AgAlSTe (Cc, no. 9), (20-1) slab / r2SCAN meta-GGA / surface energy: 0.40 J/m²